Formula; Space group; Functional; Theoretical widest gap in the density of states around EF [eV]; Theoretical energy of the lowest unoccupied state relative to the highest occupied state [eV]
LiTlPb₂O₆; No. 146; M11; 5.766; 5.766